DFT results

PBEsol predicts that rhombohedral ScInGa₂S₆ (space group R3) has an average electron effective mass of 0.40 mₑ.